monoclinic TiO(SeO4) (C2/c) | HSE06 | ε_inf: 3.77 | optical index n: 1.94 | linear birefringence: 0.232 | below-bandgap Fresnel reflectance: 0.102 | optical polarizability: 10.5 Å³ per formula unit
Pr2NiO4 (P42/ncm) | r2SCAN+U and HSE06 | ε_inf: 4.56 | ionic part of the relative permittivity: 14.4 | optical index n: 2.14 | linear birefringence: 0.077 | below-bandgap Fresnel reflectance: 0.131 | optical polarizability: 12.1 Å³ per formula unit